Simulation summary

Calculations on the recoil ejection of O from the surface of bare bixbyite Y2O3(111) (kick 25° from the outward normal at a random open azimuth to the O atom, which has 3 O-Y bonds to the surface and is outermost, 1.94 nm² cell at 0 K, one trajectory after a recoil of 12.43 eV) with r2SCAN molecular dynamics yield a force pulling the O back (at 5.22 fs) of 3.51 eV/Å, a force pulling the O back (at 10.07 fs) of 4.62 eV/Å, a force pulling the O back (at 15.52 fs) of 3.99 eV/Å, a force pulling the O back (at 22.82 fs) of 2.31 eV/Å, a force pulling the O back (at 30.88 fs) of 1.35 eV/Å and a force pulling the O back (at 40.75 fs) of 0.99 eV/Å.